| Compound | Symmetry | Case | Functional | Calculated band gap [eV] |
|---|---|---|---|---|
| Hf$_{3}$Ti$_{2}$S$_{4}$Se$_{6}$ | Cm | two-dimensional structure, 2-layer | DFT (r2SCAN) | 0.35 |
| Pb$_{5}$S$_{4}$Te | Immm | (001) surface plane, t$_{film}$ = 10.6 Å | DFT-PBEsol | 0.00 |